First-principles data

formula  space group  functional  remark  E_mix (ref. Ta₂S₅ and Ta₂Se₅, both C2/m) [meV/atom]
Ta2SeS4  C2/m  MACE-MPA-0 (machine-learned potential)  doubtful: it includes the strain energy of another functional's geometry  22.44